When the rubidium palladium fluoride Rb3Pd4F12 (space group #229) is calculated with r2SCAN+rVV10, the calculated density is 5.07 g/cm³, the signed distance to the hull of all other phases (positive above) is 38 meV per atom, the crystal binding energy relative to isolated atoms is 3.63 eV/atom and the Fermi-level density of states is 0.41 per eV per atom.
When the calcium tin selenide CaSnSe2 (space group #141) is calculated with r²SCAN, the calculated density is 4.88 g/cm³ and the crystal binding energy relative to isolated atoms is 3.95 eV/atom.
When Sc2Hf3N4 (space group Immm) is calculated with r²SCAN, the calculated density is 9.85 g/cm³, the signed distance to the hull of all other phases (positive above) is 60 meV per atom, the crystal binding energy relative to isolated atoms is 6.98 eV/atom and the Fermi-level density of states is 0.23 per eV per atom.
We ran r²SCAN on the yttrium indium sulfide Y2InS (space group #194) and found that its calculated density is 5.34 g/cm³, its signed distance to the hull of all other phases (positive above) is 40 meV per atom, its crystal binding energy relative to isolated atoms is 4.81 eV/atom and its Fermi-level density of states is 0.50 per eV per atom.